Relaxed structures from a DFT study of Si on Ga's site at the Ga core of the 30° Shockley partial in GaSb (F-43m)

They can include metastable forms and reference structures, such as a clean host or a free molecule. Learned potentials proposed many of the starting structures, and made any amorphous part.

The defect in the dipole's cell (Ga287Sb288Si, charge +1), relaxed in r2SCAN:
576
Lattice="23.1983 -21.2788 1.0439 21.9976 21.2788 -0.9209 0 0 17.3492" pbc="T T T"
Sb 13.517 10.179 -0.388
Ga 16.04 11.057 -0.252
Ga 31.075 11.064 -0.31
Sb 18.604 6.639 -0.198
Sb 26.126 6.626 -0.164
Ga 21.114 7.514 -0.163
Ga 28.618 7.508 -0.22
Sb 21.085 10.169 -0.176
Sb 28.591 10.157 -0.225
Ga 23.591 11.048 -0.17
Sb 16.067 13.725 -0.224
Ga 26.092 14.588 -0.162
Sb 23.706 3.085 -0.079
Ga 18.671 3.985 -0.126
Ga 26.196 3.975 -0.106
Sb 23.592 13.704 -0.131
Ga 18.592 14.598 -0.146
Sb 26.118 17.243 -0.082
Sb 18.653 17.257 -0.056
Ga 21.176 18.156 -0.027
Ga 16.463 0.449 0.059
Ga 23.829 0.433 0.052
Sb 14.02 -0.484 0.15
Ga 14.038 -3.146 0.305
Ga 29.071 -3.095 0.266
Sb 31.694 -7.503 0.433
Sb 34.239 -3.879 0.443
Ga 11.611 -6.829 0.503
Ga 34.212 -6.571 0.534
Sb 11.629 -4.216 0.51
Sb 9.08 -7.584 0.643
Ga 6.607 -3.134 0.775
Ga 36.783 -3.038 0.935
Sb 6.646 -0.456 0.936
Ga 4.21 0.479 1.049
Sb 44.577 -0.455 1.177
Ga 42.098 0.452 1.244
Sb 4.566 3.12 1.307
Sb 36.933 -0.395 1.427
Ga 7.122 3.986 1.376
Sb 7.18 6.648 1.479
Ga 37.317 4.071 1.634
Sb 37.358 6.704 1.664
Ga 9.717 7.497 1.691
Sb 12.36 3.042 1.831
Sb 34.839 3.215 1.839
Ga 32.365 7.55 1.794
Sb 32.347 10.191 1.822
Ga 12.255 11.094 1.752
Ga 14.866 3.975 1.948
Sb 14.811 6.635 1.862
Sb 29.887 6.636 1.935
Sb 17.309 10.181 1.932
Sb 10.366 -0.677 2.006
Ga 29.94 3.985 2.012
Sb 22.372 6.626 2.015
Ga 17.328 7.52 1.954
Ga 24.873 7.507 2.006
Sb 24.841 10.159 1.995
Ga 27.339 11.038 1.952
Ga 19.825 11.056 1.989
Sb 19.837 13.715 2.028
Sb 27.331 13.688 1.986
Ga 22.348 14.598 2.047
Sb 32.529 -0.438 2.135
Sb 19.942 3.093 2.066
Sb 27.461 3.089 2.063
Ga 22.443 3.973 2.077
Sb 22.396 17.255 2.136
Ga 24.904 18.151 2.113
Sb 25.141 -0.454 2.205
Ga 20.1 0.444 2.242
Ga 27.634 0.437 2.161
Sb 17.613 -0.45 2.289
Ga 12.736 0.435 2.263
Sb 20.261 -18.164 2.386
Ga 22.767 -17.264 2.351
Sb 22.834 -14.609 2.431
Ga 25.347 -13.725 2.442
Ga 22.834 -6.639 2.439
Sb 22.774 -3.985 2.369
Ga 17.756 -3.103 2.395
Ga 25.277 -3.105 2.373
Ga 17.854 -13.701 2.498
Sb 17.857 -11.054 2.522
Sb 25.371 -11.067 2.473
Ga 20.356 -10.173 2.474
Ga 27.886 -10.188 2.52
Sb 20.333 -7.52 2.456
Sb 27.878 -7.529 2.493
Ga 15.316 -6.662 2.536
Sb 15.275 -4.009 2.482
Sb 30.353 -3.982 2.477
Ga 32.86 -3.059 2.531
Ga 30.393 -6.643 2.575
Ga 10.337 -3.266 2.617
Sb 32.942 -11.1 2.684
Ga 12.852 -10.224 2.661
Sb 12.837 -7.582 2.694
Sb 35.477 -7.503 2.74
Ga 34.813 0.705 2.676
Ga 7.827 -6.718 2.829
Sb 7.842 -4.075 2.889
Ga 38.009 -6.656 2.982
Ga 8.108 0.449 2.995
Sb 38.067 -3.994 3.076
Ga 40.614 -3.126 3.17
Sb 3.038 -0.459 3.219
Ga 0.562 0.457 3.285
Sb 40.886 -0.471 3.407
Ga 38.426 0.401 3.519
Sb 8.432 3.065 3.531
Sb 38.541 3.091 3.739
Ga 10.998 3.881 3.923
Sb 10.995 6.572 3.893
Ga 36.113 7.567 3.851
Sb 13.516 10.178 3.95
Ga 33.622 4.174 3.992
Sb 33.593 6.779 3.981
Ga 13.514 7.498 4.004
Ga 31.098 11.044 4.02
Sb 18.597 6.633 4.14
Ga 28.633 7.519 4.111
Sb 28.599 10.168 4.109
Ga 16.038 11.061 4.09
Sb 16.058 13.728 4.124
Sb 16.151 3.089 4.16
Sb 31.208 3.092 4.157
Ga 18.665 3.976 4.214
Ga 26.203 3.972 4.228
Sb 26.141 6.626 4.169
Ga 21.108 7.511 4.175
Sb 21.085 10.168 4.159
Ga 23.592 11.051 4.166
Sb 23.601 13.709 4.202
Ga 18.583 14.597 4.202
Ga 26.106 14.595 4.173
Sb 26.154 17.254 4.25
Ga 31.272 0.413 4.307
Sb 23.714 3.088 4.255
Sb 18.637 17.256 4.3
Ga 21.157 18.152 4.321
Sb 28.807 -0.458 4.388
Sb 21.402 -0.449 4.395
Ga 16.295 0.445 4.427
Ga 23.889 0.438 4.371
Sb 23.996 -18.16 4.513
Ga 26.52 -17.262 4.527
Ga 21.514 -3.101 4.528
Sb 13.794 -0.478 4.544
Ga 19.024 -17.265 4.575
Sb 19.087 -14.609 4.647
Sb 26.595 -14.606 4.615
Ga 21.588 -13.721 4.609
Sb 21.602 -11.064 4.64
Ga 24.108 -10.182 4.638
Sb 24.09 -7.527 4.618
Ga 26.6 -6.652 4.646
Ga 19.08 -6.642 4.627
Sb 19.023 -3.99 4.561
Sb 26.544 -3.997 4.566
Ga 14.012 -3.128 4.646
Ga 29.048 -3.102 4.607
Ga 29.12 -13.728 4.681
Sb 29.157 -11.063 4.703
Ga 16.609 -10.177 4.702
Sb 16.587 -7.53 4.691
Sb 14.123 -11.082 4.797
Ga 31.682 -10.184 4.825
Sb 31.697 -7.506 4.768
Ga 11.549 -6.655 4.848
Sb 34.246 -3.883 4.767
Ga 34.216 -6.571 4.868
Sb 11.525 -3.985 4.862
Sb 9.076 -7.585 4.978
Ga 6.667 -3.147 5.105
Ga 36.813 -3.082 5.247
Sb 6.909 -0.48 5.212
Ga 34.898 0.7 5.185
Ga 4.407 0.451 5.338
Sb 44.502 -0.458 5.559
Ga 42.027 0.453 5.643
Sb 4.593 3.108 5.633
Sb 37.178 -0.463 5.698
Ga 7.136 3.977 5.694
Sb 7.191 6.642 5.804
Ga 37.344 4.07 5.919
Sb 37.368 6.704 5.993
Ga 9.723 7.495 6.022
Sb 34.878 3.198 6.076
Ga 12.254 11.095 6.089
Sb 12.321 3.023 6.188
Sb 14.798 6.617 6.204
Ga 32.355 7.571 6.186
Sb 32.344 10.206 6.189
Ga 14.846 3.95 6.293
Ga 29.933 3.989 6.299
Sb 22.376 6.627 6.348
Sb 29.88 6.642 6.276
Ga 17.319 7.508 6.293
Ga 24.876 7.505 6.336
Sb 17.307 10.17 6.268
Sb 24.84 10.157 6.329
Ga 19.825 11.047 6.325
Ga 27.339 11.034 6.289
Sb 27.326 13.682 6.329
Sb 32.745 -0.382 6.405
Sb 19.948 3.093 6.4
Sb 27.455 3.089 6.405
Ga 22.447 3.973 6.411
Sb 19.843 13.706 6.361
Ga 22.354 14.595 6.38
Ga 24.916 18.156 6.438
Ga 20.128 0.444 6.537
Sb 22.409 17.252 6.464
Sb 17.648 -0.454 6.558
Sb 25.103 -0.457 6.578
Ga 27.581 0.437 6.55
Sb 20.247 -18.162 6.729
Ga 22.757 -17.262 6.694
Sb 22.769 -3.988 6.713
Ga 17.76 -3.106 6.719
Ga 25.269 -3.108 6.714
Sb 22.829 -14.607 6.771
Ga 17.861 -13.699 6.829
Ga 25.34 -13.717 6.782
Sb 25.371 -11.059 6.811
Ga 20.357 -10.172 6.814
Sb 20.329 -7.52 6.8
Sb 27.887 -7.52 6.829
Ga 22.83 -6.641 6.782
Sb 15.279 -4.011 6.802
Sb 30.374 -3.962 6.806
Ga 32.885 -3.019 6.846
Ga 12.568 0.418 6.763
Sb 17.859 -11.051 6.862
Ga 27.888 -10.181 6.859
Ga 15.324 -6.664 6.862
Ga 30.405 -6.629 6.906
Sb 32.943 -11.103 7.02
Ga 12.851 -10.222 6.964
Sb 12.841 -7.583 6.96
Sb 35.471 -7.503 7.079
Ga 10.307 -3.263 7.14
Ga 7.822 -6.731 7.171
Ga 38 -6.651 7.334
Sb 7.818 -4.091 7.261
Sb 38.043 -3.985 7.44
Ga 40.586 -3.114 7.521
Sb 3.099 -0.453 7.484
Ga 7.935 0.475 7.5
Ga 0.623 0.457 7.569
Sb 10.289 -0.671 7.751
Sb 40.755 -0.45 7.807
Ga 38.27 0.495 7.947
Sb 8.392 3.087 7.887
Sb 38.512 3.15 8.085
Sb 10.984 6.578 8.235
Ga 36.112 7.571 8.18
Ga 10.976 3.892 8.273
Ga 33.637 4.001 8.294
Sb 33.632 6.659 8.31
Ga 13.509 7.498 8.342
Sb 13.517 10.177 8.284
Ga 28.619 7.509 8.449
Sb 28.591 10.158 8.448
Ga 16.041 11.053 8.426
Ga 31.076 11.062 8.364
Ga 31.412 0.487 8.544
Sb 16.17 3.086 8.496
Sb 31.17 3.125 8.481
Ga 18.672 3.985 8.547
Sb 18.605 6.638 8.476
Sb 26.127 6.626 8.509
Ga 21.115 7.513 8.51
Sb 21.086 10.168 8.497
Ga 23.592 11.047 8.503
Sb 16.069 13.72 8.456
Sb 23.593 13.703 8.542
Ga 18.593 14.595 8.532
Ga 26.093 14.587 8.511
Sb 23.706 3.085 8.594
Ga 26.196 3.975 8.564
Sb 26.119 17.242 8.591
Sb 18.657 17.254 8.62
Sb 21.343 -0.45 8.747
Sb 28.923 -0.448 8.691
Ga 16.464 0.449 8.732
Ga 23.831 0.433 8.725
Ga 21.179 18.154 8.651
Sb 24.011 -18.161 8.841
Sb 14.02 -0.484 8.824
Ga 19.023 -17.261 8.919
Ga 26.533 -17.264 8.853
Sb 26.602 -14.608 8.943
Ga 21.586 -13.719 8.949
Sb 19.006 -3.987 8.902
Sb 26.554 -3.987 8.901
Ga 21.5 -3.101 8.868
Ga 29.063 -3.099 8.934
Sb 19.083 -14.605 8.986
Ga 29.128 -13.738 9.011
Sb 21.606 -11.063 8.978
Sb 29.158 -11.071 9.038
Ga 16.597 -10.182 9.04
Ga 24.112 -10.179 8.977
Sb 16.57 -7.531 9.032
Sb 24.098 -7.523 8.955
Ga 19.065 -6.641 8.967
Ga 26.609 -6.644 8.981
Ga 14.039 -3.146 8.98
Sb 14.099 -11.061 9.134
Sb 31.691 -7.508 9.105
Sb 34.224 -3.883 9.102
Ga 31.681 -10.187 9.161
Ga 11.612 -6.829 9.177
Ga 34.208 -6.572 9.207
Sb 11.629 -4.216 9.185
Sb 9.081 -7.585 9.317
Ga 6.609 -3.135 9.448
Ga 36.766 -3.047 9.606
Sb 6.648 -0.457 9.61
Ga 4.212 0.478 9.723
Sb 44.586 -0.458 9.863
Ga 42.109 0.448 9.93
Sb 4.567 3.119 9.982
Sb 36.925 -0.395 10.101
Ga 7.123 3.986 10.051
Sb 7.18 6.647 10.154
Ga 37.328 4.07 10.294
Sb 37.359 6.704 10.332
Ga 9.717 7.495 10.366
Ga 12.257 11.089 10.426
Sb 12.36 3.042 10.506
Sb 34.841 3.229 10.511
Sb 14.811 6.634 10.536
Ga 32.361 7.56 10.473
Sb 32.344 10.199 10.504
Ga 14.866 3.974 10.623
Sb 29.883 6.644 10.609
Ga 17.329 7.517 10.63
Sb 17.311 10.176 10.608
Ga 27.339 11.038 10.625
Sb 10.367 -0.677 10.678
Sb 19.941 3.092 10.74
Sb 27.456 3.09 10.737
Ga 29.931 3.994 10.665
Sb 22.372 6.626 10.689
Ga 24.872 7.507 10.679
Sb 24.841 10.159 10.669
Ga 19.827 11.053 10.664
Sb 19.841 13.711 10.703
Sb 27.332 13.688 10.66
Ga 22.352 14.596 10.722
Sb 32.519 -0.443 10.809
Ga 27.624 0.438 10.837
Ga 22.442 3.973 10.75
Sb 22.401 17.253 10.812
Ga 24.908 18.151 10.789
Sb 25.135 -0.454 10.885
Ga 12.736 0.435 10.937
Ga 20.098 0.443 10.916
Ga 22.773 -17.263 11.025
Sb 22.773 -3.986 11.045
Ga 25.275 -3.105 11.049
Sb 17.612 -0.45 10.963
Sb 20.269 -18.165 11.056
Sb 22.836 -14.609 11.106
Ga 25.348 -13.724 11.117
Sb 25.371 -11.066 11.148
Ga 20.356 -10.173 11.149
Sb 20.332 -7.521 11.131
Ga 22.834 -6.639 11.115
Sb 30.347 -3.985 11.148
Ga 17.756 -3.103 11.07
Ga 17.856 -13.702 11.17
Sb 17.857 -11.054 11.196
Ga 27.886 -10.189 11.194
Sb 27.877 -7.529 11.167
Ga 15.317 -6.662 11.212
Ga 30.393 -6.646 11.247
Sb 15.275 -4.008 11.158
Ga 32.855 -3.068 11.196
Ga 12.851 -10.221 11.337
Ga 10.338 -3.266 11.291
Ga 34.794 0.717 11.336
Sb 32.942 -11.102 11.359
Sb 12.837 -7.58 11.37
Sb 35.479 -7.509 11.409
Ga 7.827 -6.717 11.503
Sb 7.842 -4.074 11.563
Ga 38.008 -6.655 11.659
Sb 38.063 -3.987 11.747
Ga 8.11 0.449 11.669
Ga 40.615 -3.13 11.844
Sb 3.046 -0.46 11.897
Ga 0.573 0.456 11.964
Sb 40.877 -0.474 12.091
Ga 38.417 0.414 12.174
Sb 8.432 3.065 12.205
Sb 38.559 3.095 12.396
Ga 36.115 7.563 12.52
Ga 10.999 3.88 12.598
Ga 33.602 4.178 12.639
Sb 10.995 6.571 12.568
Sb 13.517 10.177 12.624
Sb 33.593 6.783 12.662
Ga 13.515 7.497 12.679
Ga 31.093 11.052 12.698
Sb 16.151 3.089 12.835
Sb 31.189 3.112 12.823
Sb 18.597 6.631 12.815
Sb 26.137 6.628 12.844
Ga 21.108 7.51 12.85
Ga 28.628 7.523 12.785
Sb 21.086 10.166 12.834
Sb 28.596 10.171 12.785
Ga 23.593 11.05 12.841
Ga 16.039 11.059 12.764
Sb 16.061 13.728 12.796
Ga 26.108 14.594 12.848
Ga 31.253 0.441 12.945
Sb 23.71 3.088 12.93
Ga 18.665 3.974 12.889
Ga 26.198 3.975 12.901
Sb 23.603 13.707 12.878
Ga 18.586 14.595 12.875
Sb 26.156 17.253 12.925
Ga 23.881 0.438 13.046
Sb 18.64 17.254 12.972
Ga 21.16 18.151 12.995
Sb 28.802 -0.456 13.068
Sb 21.396 -0.45 13.071
Ga 16.294 0.444 13.102
Sb 24 -18.16 13.188
Ga 19.045 -17.263 13.245
Ga 26.523 -17.261 13.203
Sb 19.021 -3.992 13.237
Sb 26.547 -3.994 13.242
Ga 21.512 -3.102 13.204
Sb 13.793 -0.478 13.219
Sb 19.089 -14.608 13.319
Sb 26.597 -14.605 13.29
Ga 21.591 -13.719 13.284
Sb 21.603 -11.063 13.315
Ga 24.11 -10.181 13.313
Sb 24.092 -7.525 13.294
Ga 19.079 -6.644 13.302
Ga 26.603 -6.649 13.321
Ga 14.011 -3.127 13.321
Ga 29.053 -3.1 13.28
Ga 29.121 -13.727 13.356
Sb 29.157 -11.062 13.377
Ga 16.609 -10.18 13.376
Sb 16.586 -7.532 13.366
Sb 31.697 -7.507 13.442
Sb 34.24 -3.903 13.426
Sb 14.122 -11.085 13.472
Ga 31.683 -10.185 13.5
Ga 11.548 -6.653 13.524
Ga 34.22 -6.592 13.541
Sb 11.524 -3.983 13.537
Sb 9.074 -7.579 13.655
Ga 6.669 -3.146 13.78
Ga 36.785 -3.089 13.911
Sb 6.914 -0.48 13.887
Si 34.874 0.721 13.865
Ga 4.414 0.451 14.014
Sb 44.504 -0.458 14.232
Ga 42.03 0.456 14.316
Sb 4.595 3.109 14.309
Sb 37.124 -0.429 14.364
Ga 7.138 3.978 14.369
Sb 7.192 6.643 14.479
Ga 37.375 4.046 14.583
Sb 34.878 3.187 14.721
Sb 37.357 6.686 14.665
Ga 9.724 7.496 14.697
Ga 12.257 11.092 14.765
Sb 12.321 3.023 14.863
Sb 14.798 6.617 14.879
Ga 32.349 7.575 14.862
Sb 17.307 10.169 14.942
Sb 32.341 10.21 14.863
Sb 32.751 -0.369 15.031
Ga 14.847 3.95 14.968
Ga 29.922 3.996 14.978
Sb 22.374 6.627 15.024
Sb 29.875 6.647 14.951
Ga 17.319 7.507 14.968
Ga 24.874 7.506 15.012
Sb 24.839 10.158 15.005
Ga 19.825 11.047 15
Ga 27.337 11.034 14.966
Sb 19.845 13.705 15.036
Sb 27.325 13.683 15.006
Sb 19.947 3.092 15.076
Sb 27.448 3.091 15.079
Ga 22.445 3.974 15.088
Ga 22.355 14.594 15.054
Sb 22.41 17.252 15.138
Ga 24.917 18.156 15.112
Sb 17.645 -0.455 15.234
Ga 20.125 0.443 15.212
Ga 27.572 0.44 15.227
Sb 25.097 -0.457 15.252
Sb 20.253 -18.16 15.405
Ga 22.763 -17.26 15.37
Sb 22.832 -14.604 15.446
Sb 22.768 -3.989 15.388
Ga 17.758 -3.107 15.394
Ga 25.269 -3.108 15.39
Ga 12.568 0.418 15.439
Ga 17.856 -13.711 15.503
Ga 25.344 -13.712 15.457
Sb 17.854 -11.061 15.536
Sb 25.376 -11.054 15.486
Ga 20.354 -10.177 15.489
Ga 27.894 -10.173 15.534
Sb 20.328 -7.524 15.475
Sb 27.897 -7.507 15.504
Ga 15.322 -6.665 15.536
Ga 22.829 -6.643 15.457
Sb 15.278 -4.013 15.477
Sb 30.392 -3.936 15.481
Ga 32.929 -3.034 15.526
Ga 12.851 -10.223 15.639
Sb 12.84 -7.584 15.634
Ga 30.419 -6.613 15.582
Sb 32.944 -11.102 15.695
Sb 35.474 -7.505 15.756
Ga 7.82 -6.728 15.848
Ga 10.307 -3.262 15.816
Sb 7.818 -4.088 15.937
Ga 38 -6.644 16
Sb 38.04 -3.972 16.106
Ga 40.587 -3.112 16.189
Sb 3.101 -0.452 16.157
Ga 0.626 0.458 16.241
Ga 7.936 0.475 16.176
Sb 10.289 -0.67 16.429
Sb 40.733 -0.445 16.46
Ga 38.251 0.512 16.645
Sb 8.393 3.087 16.562
Sb 38.513 3.159 16.773
Ga 10.977 3.892 16.948
Sb 10.985 6.579 16.91
Ga 36.113 7.563 16.858
Ga 33.634 3.981 16.992
Sb 33.636 6.644 16.967
Ga 13.509 7.5 17.017
Ga 31.427 0.497 17.242
Sb 16.17 3.086 17.171
Sb 31.163 3.128 17.155
Sb 21.341 -0.451 17.421
Sb 28.932 -0.446 17.35
Sb 24.012 -18.16 17.517
Ga 26.534 -17.263 17.528
Ga 21.498 -3.102 17.542
Ga 19.028 -17.258 17.594
Sb 26.603 -14.606 17.617
Ga 21.586 -13.718 17.624
Sb 24.101 -7.521 17.629
Ga 19.064 -6.643 17.641
Sb 19.005 -3.989 17.576
Sb 26.56 -3.983 17.574
Sb 19.082 -14.603 17.662
Ga 29.129 -13.736 17.685
Sb 21.607 -11.062 17.652
Sb 29.16 -11.068 17.712
Ga 16.596 -10.186 17.714
Ga 24.114 -10.177 17.652
Sb 16.569 -7.535 17.706
Ga 26.612 -6.641 17.656
Sb 14.098 -11.068 17.807
Ga 31.683 -10.184 17.835
